initially bare Ge(100), with buckled dimers (p(2×2)), after adsorbing 7.8 F per nm², 1.28 nm² cell
functional: r2SCAN+rVV10
remark: a rebuilt layer, which a real surface needn't reach
avg. Bader partial charge, added F on 1 Ge: -0.69 e
average F–Ge distance for added F with 1 bonded Ge neighbours: 1.725 angstrom

S substituting for one Si atom at a depth of 0.6 Å in Co/Si-terminated CoSi(100), S moves off-site on relaxation
functional: rev-vdW-DF2
remark: this method missed its lab check on pure metals; the clean slab may be magnetic
substitutional formation energy E_f (μ_S from gaseous H2S minus H2, μ_Si from bulk solid Si): 0.35 eV

amorphous In-Ga-Zn-O (In:Ga:Zn = 3:1:2), In atom (bonded to 5 O; to 6 O without the defect; 2.45 Å from the defect) at an O vacancy (charge +2; the missing O was bonded to 3 In and 1 Ga; nearest metals Ga at 2.2 Å, In at 2.3 Å, In at 2.4 Å, In at 2.5 Å and Zn at 3.2 Å)
functional: HSE06 on r2SCAN geometries
remark: such values missed their lab check, which had only other elements; a learned potential made the glass
quadrupole coupling constant C_Q of ¹¹⁵In: 169 MHz

a-In-Ga-O (cation ratio In:Ga = 3:1), O atom (bonded to 3 In; 3.74 Å from the defect) at interstitial H (charge -1; as a hydroxyl; nearest metals Ga at 2.5 Å, Ga at 2.5 Å, In at 2.5 Å, In at 2.6 Å and In at 2.7 Å)
functional: HSE06 on r2SCAN geometries
remark: such values missed their lab check; a learned potential made the glass; metals trap two of the electrons, and in HSE06 such forms are almost never as stable as charge +1
electric quadrupole coupling constant C_Q of the O-17 nucleus: -3.59 MHz